First-principles data

* hydrogen interstitial (H_i) in low-density amorphous InGaZnO₄, density 4.75 g/cc, charge +1, as a hydroxyl whose O is bonded to Zn at 2.12 Å, Zn at 2.13 Å, In at 2.21 Å, with the next O 1.74 Å from H: r²SCAN (remark: a learned potential made the glass; this method's wavenumbers just missed their lab check) O-H stretching mode frequency (harmonic) 3108 cm^-1, O-H bond length 0.996 Å, Bader charge of the hydrogen atom 0.61 e